r2SCAN+U predicts that triclinic Cr5O24P6Zn2 (P-1) has an elastic stiffness constant C11 of 327 GPa, an elastic stiffness constant C12 of 90.5 GPa, an elastic stiffness constant C13 of 77.7 GPa, an elastic stiffness constant C22 of 231 GPa, an elastic stiffness constant C23 of 114 GPa and an elastic stiffness constant C33 of 211 GPa.

r²SCAN gives cubic GaHfIrRu (F-43m) a calculated band gap of 0.00 eV.

r²SCAN predicts that rhombohedral Ba6O18W3Y2 (R-3m) has a mean Bader atomic volume of barium of 22.6 Å3, a mean Bader atomic volume of yttrium of 11.9 Å3, a mean Bader atomic volume of tungsten of 8.6 Å3 and a mean Bader atomic volume of oxygen of 13.6 Å3.

r²SCAN gives tetragonal Au3BaGa (I4mm) an absorptive part of the interband relative permittivity at 0.5 eV of 61, an absorptive part of the interband relative permittivity at 0.75 eV of 57, an absorptive part of the interband relative permittivity at 1 eV of 41, an absorptive part of the interband relative permittivity at 1.25 eV of 29, an absorptive part of the interband relative permittivity at 1.5 eV of 14 and an absorptive part of the interband relative permittivity at 2 eV of 21.

r2SCAN+rVV10 gives monoclinic CaNSr (P21/m) a real part of the dielectric function at 633 nm of 6.3 and an Im(ε) at 633 nm of 2.9.

r2SCAN+rVV10 gives monoclinic Hg3I2Te2 (C2/c) an energy separation between the two highest valence bands of 0.00 eV.

r²SCAN predicts that K2WO3S (C2/m) has a b-axis hole mass m_h,b of 1.8 m₀ and a hole mass 22° off [101] of 6.9 m₀.

r²SCAN predicts that tetragonal CaPt4Zn4 (P42/nmc) has an absorptive part of the interband relative permittivity at 3 eV of 11 and an absorptive part of the interband relative permittivity at 5 eV of 6.1.